Calculated properties

Formula  Symmetry  Case  Method  Remark  Result
ditungsten carbide  No. 162  vacancy-mediated migration of K, on W's site, paired with a vacancy of W  r²SCAN  -  Bader atomic charge of potassium in the transition-state configuration 0.58 e; K magnetic moment at the saddle point 0 Bohr magnetons; relaxation volume ΔV$_{rel}$ at the transition state 7.9 Å3; minimum K-C distance at the transition state 2.34 Å; minimum K-W distance at the transition state 2.81 Å
zinc blende ZnS  -  substitutional P impurity at the S site ($\mathrm{P_{S}}$), net spin 0 μB at charge +1 and 1 μB at charge 0  HISS  a lower electronic state was found; one vibration describes it poorly; such barriers missed their lab check, and real ones can be far lower  classical barrier to hole trapping by the defect in charge state 0, from configuration-coordinate curves 0.17 eV
Re at the coincidence interface of Cu(111) with bcc Ta(110)  -  substituting on the most compressed Cu site, one solute atom per 0.78 nm², matched at 14:10 surface cells, rotated by 10.2°, Ta strained by 3.1% and -2.7%  r²SCAN  not checked against measurements; an idealized interface, with no sites tried inside the Ta  E$_{seg}$ vs. substitutional solute in bulk Cu (E$_{seg}$ < 0: segregation favored) -0.09 eV
a-GaZnO (Ga:Zn = 2:1)  -  Zn atom (bonded to 4 O; 3.56 Å from the defect) at an O vacancy holding two H (charge 0; as two H on metals; the missing O was bonded to 2 Ga and 1 Zn; nearest metals Ga at 1.7 Å, Ga at 1.9 Å, Zn at 2.0 Å, Zn at 3.0 Å and Ga at 3.1 Å)  HSE06 on r2SCAN geometries  such values missed their lab check; a learned potential made the glass  ⁶⁷Zn quadrupole coupling constant (C_Q) -23.9 MHz
HfO$_{2}$ on (001) silicon  -  Hf atom (bonded to 6 O at 1.98 to 2.21 Å; 2.1 Å from the defect's centre; 6.8 Å into the amorphous HfO2 from the interface) at an O vacancy (charge +2; 6.6 Å into the amorphous HfO2 from the interface) in a stack  r2SCAN ΔSCF on HSE06 geometries  atoms' shifts narrowly missed their lab check; one small model of the interface; a final state kept from drawing electrons into an empty level; the frozen core made Hf's shifts 21% too large in test molecules  Hf 4f chemical shift from the average binding energy in the bulk-like region of the amorphous HfO$_{2}$ in the absence of the defect 0.54 eV
diamond-cubic germanium  No. 227  N-Si pair ($\mathrm{N_{Ge}}$–$\mathrm{Si_{Ge}}$), at the measured lattice, charge 0, spin 1/2, about Cs symmetry, nucleus: N with 1 Si at 1.80 Å and 2 Ge at 1.99 to 2.00 Å, part of the defect, 3.02 Å from the atom with the most spin  r2SCAN on HSE06 geometries  in a test radical the isotropic part was over 25% off the all-electron value  isotropic part of the nitrogen-14 hyperfine tensor 43.5 MHz; dipolar hyperfine coupling T of ¹⁴N (A∥ = A$_{iso}$ + 2T) 3.45 MHz
O-deficient site (V_O) with added N close to the a-HfO$_{2}$/a-InGa$_{3}$Zn$_{2}$O$_{8}$ interface  -  5.8 Å into the amorphous HfO2 from interface 1  HSE06  one site in one model; a lower structure may be missing; includes a wider rearrangement of the stack; not checked against measurements  reaction energy of passivation with N$_{2}$ as the atomic reservoir, E$_{F}$ at midgap of amorphous InGa$_{3}$Zn$_{2}$O$_{8}$ (negative if exothermic) 0.40 eV; energy of reaction for passivation from NH$_{3}$ with 3/2 H$_{2}$ given off, Fermi energy at midgap of amorphous InGa$_{3}$Zn$_{2}$O$_{8}$ (negative = exothermic) 1.51 eV
clean, symmetrically dimerized (2×1) diamond(100) surface  -  Cl atom (in BCl2; bonded to B; one of 2 alike) of reacted BCl3 (split into BCl2 (on C) and Cl (on C)), coverage 0.99 per nm²  r2SCAN+rVV10  other products may be lower  internuclear distance of the chlorine-boron bond 1.75 Å; height h above the top non-H atom of the adsorbate-free slab 2.4 Å
c-silicon  -  Au-Ge pair ($\mathrm{Au_{Si}}$–$\mathrm{Ge_{Si}}$), charge +1, spin 1, about Cs symmetry, nucleus: Si with 4 Si at 2.35 to 2.36 Å, 5.94 Å from the atom with the most spin, mean of 4 alike  HSE06  the ground state is unsure  spin-up minus spin-down electron count in the atom's Voronoi cell 0.033 electrons; net s-electron spin within the atom's projector augmented-wave sphere 0.002 electrons; p-projected spin magnetization within the atom's PAW sphere 0.013 electrons; d-orbital spin population in the atom's PAW sphere 0.001 electrons
ordered GeSe$_{0.75}$S$_{0.25}$  No. 2  Co interstitial ($\mathrm{Co_{i}}$), an ordered alloy, with the pure elements as reservoirs  HSE06  a lower state may be missing; a hybrid suits this metal reservoir poorly; not checked against measurements  energy of defect formation with the Fermi level at the gap centre 0.39 eV; thermodynamically stable charge state at E$_{F}$ = E$_{VBM}$ + E$_{g}$/2 1 e; defect formation energy at the valence band maximum (q = +2) -0.64 eV; defect formation energy at the valence band maximum (q = +1) -0.35 eV; defect formation energy at the valence band maximum (q = 0) 0.76 eV; defect formation energy at the valence band maximum (q = -1) 2.01 eV
2H-aluminum nitride  -  Cr interstitial ($\mathrm{Cr_{i}}$), charge +3, 3 unpaired electrons  PBEsol  -  d$_{NN}$(Cr–N) 1.93 Å; k$_{stretch}$(Cr–N) for the nearest N 10.6 eV/Å²; 2nd to 3rd shortest Cr–N interatomic distance 2.06 Å; bond-stretching force constant between chromium and each of its 2nd to 3rd closest nitrogen atoms 4.2 eV/Å²; d(Cr–N) for the 4th–5th nearest N atoms 2.16 Å; radial spring constant between chromium and the 4th to 5th closest nitrogen atoms 1.3 eV/Å²
ferroelectric Pca2_1 Hf$_{0.5}$Zr$_{0.5}$O$_{2}$(001) film sandwiched between Mo(110) electrodes under short-circuit conditions  -  8 cation planes thick, ordered alloy, bcc Mo strained to fit the film, abrupt single-domain model, polarization counted from cubic fluorite, with Ti in place of the metal of the electrode's first plane at its top interface, polarized away from the top interface, at the interface that the polarization points away from  r2SCAN+rVV10  not checked against measurements  Hf(film)–Ti(electrode) contacts per unit interface area 11.4 per nm²; shortest distance from a film hafnium atom to an electrode titanium atom 3.01 Å; average Hf(film)–Ti(electrode) bond length 3.29 Å